crystal, symmetry, system, method, remark, result
In6GaSb7, "R3m, no. 160", "neutral In-on-Sb antisite (In(Sb)) (site 2 of 7), 42-atom supercell", DFT-LDA, -, electronic DOS in a window of about ±0.4 eV centered on the Fermi energy 0.163 states/eV per atom
MoW2VS8, "Pmm2, no. 25", -, r²SCAN+D3(BJ), -, electronic DOS in a window of about ±0.4 eV centered on the Fermi energy 0.218 states/eV per atom; excess enthalpy over a mechanical mixture of Pmm2 W3VS8 and Pmm2 Mo3VS8 -1.840 meV/atom
Co2NiSi6, P-3m1, "In substituting for Si (next to 1 Co and 3 Ni), 16.7% In", DFT (PBEsol), -, electronic DOS in a window of about ±0.4 eV centered on the Fermi energy 0.324 states/eV per atom
Ir11Ni, "P-6m2, no. 187", "Cu on the Ir site (Cu(Ir)) (site 5 of 6), x_Cu = 9.09%", DFT (PBEsol), -, electronic DOS in a window of about ±0.4 eV centered on the Fermi energy 1.259 states/eV per atom
Hf2CSi, Imm2, "B substituting for C, 1 in 8", DFT (r2SCAN), -, electronic DOS in a window of about ±0.4 eV centered on the Fermi energy 0.626 states/eV per atom
Sc2SeTe2, "P-6m2, no. 187", "neutral interstitial Sc (Sc(i)), 35-atom supercell", DFT (PBE), doubtful, electronic DOS in a window of about ±0.4 eV centered on the Fermi energy 0.411 states/eV per atom
hexagonal Laves phase TaFe2, -, "Zn on the Fe site (Zn(Fe)) (site 2 of 2), x_Zn = 12.5%", DFT (PBE), -, electronic DOS in a window of about ±0.4 eV centered on the Fermi energy 1.072 states/eV per atom; spin polarization ratio near the Fermi energy 4.22 %; cell spin magnetic moment 7.925 μ_B; maximum spin magnetic moment on a single atom 1.351 μ_B
Zr2TaSi9C12, "P31m, no. 157", -, WC, doubtful, electronic DOS in a window of about ±0.4 eV centered on the Fermi energy 0.172 states/eV per atom
NbW3Se8, "P-6m2, no. 187", "As on the Se site (As(Se)) (site 2 of 4), 1 of 24 replaced", optB88-vdW, -, electronic DOS in a window of about ±0.4 eV centered on the Fermi energy 0.350 states/eV per atom
GaAlNAs, "P3m1, no. 156", "neutral N vacancy (V(N)) (next to 4 Al), 32-atom supercell", SCAN, -, electronic DOS in a window of about ±0.4 eV centered on the Fermi energy 0.163 states/eV per atom
B20 RhGe, "P213, no. 198", -, rev-vdW-DF2, doubtful, electronic DOS in a window of about ±0.4 eV centered on the Fermi energy 0.315 states/eV per atom
NbWSe2Te2, "P-6m2, no. 187", "P on the Se site (P(Se)), 1 of 8 replaced", DFT (r2SCAN), doubtful, electronic DOS in a window of about ±0.4 eV centered on the Fermi energy 0.555 states/eV per atom
HfTaC2, "R-3m, no. 166", "neutral Ta vacancy (V(Ta)), 28-atom supercell", DFT-LDA, -, electronic DOS in a window of about ±0.4 eV centered on the Fermi energy 0.241 states/eV per atom
Ta2MoWSe8, Imm2, "Sb substituting for Se (site 2 of 4), 12.5% Sb", r²SCAN+rVV10, -, electronic DOS in a window of about ±0.4 eV centered on the Fermi energy 0.318 states/eV per atom
LaIr3Ge2, "P6/mmm, no. 191", "neutral La vacancy (V(La)), 36-atom supercell", DFT (r2SCAN), -, electronic DOS in a window of about ±0.4 eV centered on the Fermi energy 0.380 states/eV per atom
HfZrW3Ti3Si8, "Pmm2, no. 25", -, DFT (PBEsol), -, electronic DOS in a window of about ±0.4 eV centered on the Fermi energy 0.547 states/eV per atom
Mn2P2As3Cl3, "P31m, no. 157", -, vdW-DF-cx, -, electronic DOS in a window of about ±0.4 eV centered on the Fermi energy 0.215 states/eV per atom; spin polarization ratio near the Fermi energy 14.72 %; maximum spin magnetic moment on a single atom 4.026 μ_B
B4N2AsP, "P1, no. 1", -, GFN1-xTB (tight binding), -, electronic DOS in a window of about ±0.4 eV centered on the Fermi energy 0.164 states/eV per atom
A15 Nb3Ir, -, "Zr on the Nb site (Zr(Nb)), 1 of 24 replaced", rev-vdW-DF2, -, electronic DOS in a window of about ±0.4 eV centered on the Fermi energy 0.758 states/eV per atom
Al4NiAg3, R-3m, -, DFT (PBE), -, electronic DOS in a window of about ±0.4 eV centered on the Fermi energy 0.388 states/eV per atom; maximum zone-centre phonon frequency ω_max of the modelled cell 301.3 cm-1; excess enthalpy over a mechanical mixture of R-3m AlAg and R-3m AlNi 55.79 meV/atom
ZrTiN, "Pmn21, no. 31", "neutral Ti vacancy (V(Ti)), 24-atom supercell", DFT-LDA, -, electronic DOS in a window of about ±0.4 eV centered on the Fermi energy 0.645 states/eV per atom
IrCu, "P-6m2, no. 187", "neutral Cu vacancy (V(Cu)), 36-atom supercell", DFT (PBEsol), -, electronic DOS in a window of about ±0.4 eV centered on the Fermi energy 1.111 states/eV per atom
Mg3Li2Au, P-3m1, "neutral Li-on-Mg antisite (14-fold site), 36-atom cell", DFT (PBEsol), -, electronic DOS in a window of about ±0.4 eV centered on the Fermi energy 0.357 states/eV per atom
TaMo3S5Se3, Pm, "Cl substituting for S (site 3 of 5), 20% Cl", vdW-DF-cx, "doubtful: the average over energy may be far from the value at the Fermi level itself, and can even change the other way", electronic DOS in a window of about ±0.4 eV centered on the Fermi energy 0.027 states/eV per atom